{"formula": "Al₃PAs₂", "sg": "P3m1", "case": "-1% uniaxial strain along [1-100]", "xc": "DFT (PBEsol)", "remark": "without LO-TO splitting", "highest-frequency Γ mode without LO–TO splitting [cm^-1]": 428}
{"formula": "L12 TaRh₃", "sg": "Pm3̄m", "xc": "HISS+SOC", "remark": "without LO-TO splitting", "highest-frequency Γ mode without LO–TO splitting [cm^-1]": 256}
{"formula": "Co₈N", "sg": "Fm3̄m", "xc": "DFT (r2SCAN)", "remark": "without LO-TO splitting", "highest-frequency Γ mode without LO–TO splitting [cm^-1]": 507}
{"formula": "Sn₂Se₅", "sg": "C2/m", "xc": "PET-MAD-S 1.6 (machine-learned potential)", "remark": "without LO-TO splitting", "highest-frequency Γ mode without LO–TO splitting [cm^-1]": 233}
{"formula": "Sc₄Pt₃", "sg": "R3̄m", "xc": "DFT (PBEsol)", "remark": "without LO-TO splitting", "highest-frequency Γ mode without LO–TO splitting [cm^-1]": 260}
{"formula": "HfCoZn", "sg": "Cmcm", "case": "-0.75% uniaxial strain along [100]", "xc": "hybrid DFT (HSE06)", "remark": "without LO-TO splitting", "highest-frequency Γ mode without LO–TO splitting [cm^-1]": 263}
{"formula": "BaIrAsO6", "sg": "P312", "xc": "hybrid DFT (HSE06)", "remark": "without LO-TO splitting", "highest-frequency Γ mode without LO–TO splitting [cm^-1]": 746}
{"formula": "SrSiO₃", "sg": "Pm3̄m", "case": "at 5 GPa", "xc": "DFT (PBEsol)", "remark": "without LO-TO splitting", "highest-frequency Γ mode without LO–TO splitting [cm^-1]": 653}
{"formula": "PtAu₂", "sg": "C2/m", "xc": "EAM (force field)", "remark": "without LO-TO splitting", "highest-frequency Γ mode without LO–TO splitting [cm^-1]": 136}
{"formula": "Cd3Sn2SeTe4", "sg": "I4mm", "case": "on the lattice of Pb3Sn2SeTe4", "xc": "DFT (r2SCAN)", "remark": "doubtful: a control may not isolate what it is meant to, or may not be quite as described; without LO-TO splitting", "highest-frequency Γ mode without LO–TO splitting [cm^-1]": 188}
{"formula": "Na₂GeN₂", "sg": "I4/mmm", "xc": "HSEsol", "remark": "without LO-TO splitting", "highest-frequency Γ mode without LO–TO splitting [cm^-1]": 1011}
{"formula": "ordered Cs₀.₅K₀.₅LiTe", "sg": "P4mm", "xc": "DFT (PBEsol)", "remark": "without LO-TO splitting", "highest-frequency Γ mode without LO–TO splitting [cm^-1]": 322}
{"formula": "KLuO2", "sg": "R-3m", "xc": "B3LYP", "remark": "without LO-TO splitting", "highest-frequency Γ mode without LO–TO splitting [cm^-1]": 494}
{"formula": "TaPt", "sg": "P4/mmm", "xc": "DFT (r2SCAN)", "remark": "without LO-TO splitting", "highest-frequency Γ mode without LO–TO splitting [cm^-1]": 161}
{"formula": "ordered Ge₀.₂₅Sn₀.₆₂₅Si₀.₁₂₅", "sg": "Cmm2", "case": "-1.5% biaxial strain in the (001) plane", "xc": "DFT (PBEsol)", "remark": "without LO-TO splitting", "highest-frequency Γ mode without LO–TO splitting [cm^-1]": 343}
{"formula": "NbCoMo4", "sg": "Cmmm", "xc": "DFT (PBEsol)", "remark": "without LO-TO splitting", "highest-frequency Γ mode without LO–TO splitting [cm^-1]": 251}
{"formula": "V₂CN", "sg": "P3m1", "xc": "PET-MAD-S 1.6 (machine-learned potential)", "remark": "without LO-TO splitting", "highest-frequency Γ mode without LO–TO splitting [cm^-1]": 671}
{"formula": "MgZn3Se4", "sg": "Pm", "xc": "DFT (r2SCAN)", "remark": "without LO-TO splitting", "highest-frequency Γ mode without LO–TO splitting [cm^-1]": 303}
{"formula": "ordered InP₀.₅As₀.₂₅Sb₀.₂₅", "sg": "P3m1", "xc": "CHGNet 0.3.0 (machine-learned potential)", "remark": "without LO-TO splitting", "highest-frequency Γ mode without LO–TO splitting [cm^-1]": 217}
{"formula": "Ag₃VSSe₃", "sg": "R3m", "xc": "PET-OMAD-S+D3(BJ) (machine-learned potential)", "remark": "without LO-TO splitting", "highest-frequency Γ mode without LO–TO splitting [cm^-1]": 391}
{"formula": "SrPtCuZn", "sg": "R3m", "xc": "PET-OMAD-S (machine-learned potential)", "remark": "without LO-TO splitting", "highest-frequency Γ mode without LO–TO splitting [cm^-1]": 227}
{"formula": "L21 MnCo₂Ge", "case": "-0.8% uniaxial strain along [111]", "xc": "hybrid DFT (HSE06)", "remark": "without LO-TO splitting", "highest-frequency Γ mode without LO–TO splitting [cm^-1]": 286}
{"formula": "LaRh₂B₂P", "sg": "I4/mmm", "xc": "hybrid DFT (HSE06)", "remark": "without LO-TO splitting", "highest-frequency Γ mode without LO–TO splitting [cm^-1]": 549}
{"formula": "MnWV₄", "sg": "F4̄3m", "xc": "MACE-MPA-0 (machine-learned potential)", "remark": "without LO-TO splitting", "highest-frequency Γ mode without LO–TO splitting [cm^-1]": 216}
{"formula": "Ba₂PtAgN", "sg": "P4/mmm", "xc": "hybrid DFT (HSE06)", "remark": "without LO-TO splitting", "highest-frequency Γ mode without LO–TO splitting [cm^-1]": 756}
{"formula": "ordered BeCd₀.₂₅Zn₀.₇₅Se₂", "sg": "P3m1", "xc": "DFT (PBEsol)", "remark": "without LO-TO splitting", "highest-frequency Γ mode without LO–TO splitting [cm^-1]": 546}
{"formula": "ordered Sn₀.₂₅Ge₀.₅Si₀.₂₅Te₂", "sg": "P4̄", "xc": "DFT (PBEsol)", "remark": "without LO-TO splitting", "highest-frequency Γ mode without LO–TO splitting [cm^-1]": 357}
{"formula": "Co2NbSi2", "sg": "I4/mmm", "case": "+2.4% biaxial strain in the (100) plane, other dimensions held", "xc": "SevenNet-l3i5 (machine-learned potential)", "remark": "without LO-TO splitting", "highest-frequency Γ mode without LO–TO splitting [cm^-1]": 521}
{"formula": "orthorhombic VIr", "xc": "DFT (PBEsol)", "remark": "without LO-TO splitting", "highest-frequency Γ mode without LO–TO splitting [cm^-1]": 339}
{"formula": "K₂AgIrCl₆", "sg": "P3̄m1", "case": "-0.5% uniaxial strain along [1-100]", "xc": "Hartree-Fock", "remark": "without LO-TO splitting", "highest-frequency Γ mode without LO–TO splitting [cm^-1]": 316}
{"formula": "B5N3PAs", "sg": "Imm2", "case": "+1.5% shear strain between [001] and [100]", "xc": "hybrid DFT (HSE06)", "remark": "without LO-TO splitting", "highest-frequency Γ mode without LO–TO splitting [cm^-1]": 1068}
{"formula": "ZrTa₂Ge₂Si₄", "sg": "C222", "xc": "DFT (PBEsol)", "remark": "without LO-TO splitting", "highest-frequency Γ mode without LO–TO splitting [cm^-1]": 392}